Computed values

Calculations on CoPtGeSi (Pmc21) with PBEsol yield a calculated band gap of 0.00 eV.

With r2SCAN, we obtain for a neutral interstitial H atom in ThGeSe (I4/mmm) (calculated in a cell of 30 atoms) a maximum change in position of a host atom of 0.485 angstrom.

With rev-vdW-DF2, we obtain for Si substituting for Ge (next to 4 Ge) in Sn3Ge5 (R3) (1 in 20) a density of states within about 0.4 eV of the Fermi energy of 0.395 states/eV per atom.

Calculations on Bi2O2S (bismuth oxysulfide) (I4/mmm) with PBEsol yield a calculated band gap of 0.76 eV.